Calculated properties

Formula  Symmetry  Method  Atomic volume [A^3/atom]
Sm3Sc3Pd2Au  P-62m  r2SCAN  24
BaMgSbF  P4/nmm  r²SCAN+rVV10  26